{"compound": "germanium", "space_group": "Fd-3m", "system": "ordered alloy with Pb substituting for 1 of 16 Ge atoms, charge-neutral Ge15Pb cell with F-43m symmetry, sheared on the (111) plane in the [11-2] direction, remaining stresses relaxed to zero", "method": "r2SCAN", "remark": "on a coarse k-mesh that may miss the band edges", "E_LUMO − E_HOMO at the r²SCAN σ_max (0 in case of carrier doping by the impurity) [eV]": 0.00}
{"compound": "InP", "space_group": "F-43m", "system": "ordered alloy with Sn on 1 of 8 In sites, neutral In7SnP8 cell of symmetry F-43m, in shear on (111) along [11-2], other stresses relaxed", "method": "HSE06 on r2SCAN geometries", "remark": "on a coarse k-mesh that may miss the band edges", "E_LUMO − E_HOMO at the r²SCAN σ_max (0 in case of carrier doping by the impurity) [eV]": 0.00}
{"compound": "boron nitride", "space_group": "F-43m", "system": "cleavage along the (100) plane, interlayer spacing 0.90 Å at the cut, B termination on one face and N on the other", "method": "r2SCAN", "remark": "on a k-mesh that may miss the band edges", "calculated band gap at a rigid opening of 0.15 Å [eV]": 4.36, "calculated band gap at a rigid opening of 0.3 Å [eV]": 3.06, "calculated band gap at a rigid opening of 0.45 Å [eV]": 1.35, "calculated band gap at a rigid opening of 0.55 Å [eV]": 0.24, "calculated band gap at a rigid opening of 0.6 Å [eV]": 0.00, "calculated band gap at a rigid opening of 0.8 Å [eV]": 0.00}
{"compound": "beryllium telluride", "space_group": "F-43m", "system": "pure shear stress on the (111) plane in the [1-10] direction", "method": "HSE06 on r2SCAN geometries", "remark": "on a coarse k-mesh that may miss the band edges", "Eg at the highest stress reached with r2SCAN [eV]": 0.77}
{"compound": "carborundum", "space_group": "P6_3mc", "system": "(0001) cleavage through a layer of interstitial H, polytype 4H, 6.1 H per nm² (1 per 2 primitive 2D cells), no net charge, cleavage between atomic planes spaced 1.89 Å, one face Si-terminated, the other C-terminated", "method": "r2SCAN", "remark": "on a k-mesh that may miss the band edges", "calculated band gap at a rigid opening of 2.2 Å [eV]": 0.00}
{"compound": "zinc monoxide", "space_group": "P6_3mc", "system": "wurtzite, uniaxial strain perpendicular to the (0001) plane, in-plane lattice parameters fixed", "method": "HSE06 on r2SCAN geometries", "remark": "on a coarse k-mesh that may miss the band edges", "Eg at the highest stress reached with r2SCAN [eV]": 1.92}
{"compound": "Ge3N4", "space_group": "P63/m", "system": "β-Si3N4-type structure, in shear on (0001) along [-12-10], other stresses relaxed", "method": "HSE06 on r2SCAN geometries", "remark": "on a coarse k-mesh that may miss the band edges", "Eg at the highest stress reached with r2SCAN [eV]": 2.76}
{"compound": "aluminium nitride", "space_group": "P6_3mc", "system": "cleavage along the (10-14) plane, wurtzite, cleaved between planes 0.38 Å apart, Al-terminated on both faces", "method": "r2SCAN", "remark": "on a k-mesh that may miss the band edges", "calculated band gap at a rigid opening of 1.4 Å [eV]": 0.09, "calculated band gap at a rigid opening of 1.9 Å [eV]": 0.35, "calculated band gap at a rigid opening of 2.6 Å [eV]": 0.06, "calculated band gap at a rigid opening of 3.6 Å [eV]": 0.00}